Task: estimate the r2SCAN result for MnBiO3 [Pm-3m].
Answer: net magnetization 0.8 μB per atom
Experimentally, MnBiO3 (phase not stated) has a saturation moment per atom of 0.72 μB (bulk, low temperature, per perovskite unit cell).

Q: What does r2SCAN give for U2RuGa8 [P4/mmm] (uniaxial strain ε = +0.8% along [001]) (remark: not the ground state; doubtful)?
A: The net magnetization is 0.5 μB per atom.

Task: estimate the r²SCAN-L result for Pt2NiZn [Pmmm] (spins ferromagnetic).
Answer: net magnetization 0.3 μB per atom

Q: What does PBEsol give for BaCoCu2 [R-3m]?
A: The net magnetization is 0.2 μB per atom.

Task: estimate the AM05 result for NpRh2Ge2 [I4/mmm] (+1.5% (110) biaxial strain).
Answer: net magnetization 0.8 μB per atom

Task: estimate the LDA result for AlB2-type chromium diboride (+2% (0001) biaxial strain, out-of-plane dimension fixed).
Answer: net magnetization 0.0 μB per atom

Task: estimate the r2SCAN result for RaCr2Bi2 [I4/mmm].
Answer: net magnetization 0.0 μB per atom

Task: estimate the PBEsol result for Co3Pt2Cu [C2/m] (-2.25% (001) biaxial strain, out-of-plane dimension fixed).
Answer: net magnetization 0.9 μB per atom

Q: What does r2SCAN give for MnFeCo3Ni3 [Amm2]?
A: The net magnetization is 1.7 μB per atom.

Q: What does mBJ give for beta-oxygen [R-3m]?
A: The net magnetization is 1.0 μB per atom.

Q: What does HSE06 give for rutile vanadium dioxide [P42/mnm] (uniaxial strain ε = +1.2% along [110])?
A: The net magnetization is 0.3 μB per atom.

Task: estimate the vdW-DF2 result for Co2CuIn2 [I4/mmm].
Answer: net magnetization 0.6 μB per atom

Q: What does optB88-vdW+SOC give for NpPt [Cmcm] (+2% (001) biaxial strain)?
A: The net magnetization is 1.7 μB per atom.

Task: estimate the r²SCAN+D3(BJ) result for RhSeSO8 [Cm] (at 2 GPa).
Answer: net magnetization 0.1 μB per atom

Q: What does AM05+SOC give for NiB2SiO6 [R-3]?
A: The net magnetization is 0.2 μB per atom.

Task: estimate the LDA (VWN) result for L12 Fe3Ga [Pm-3m].
Answer: net magnetization 1.7 μB per atom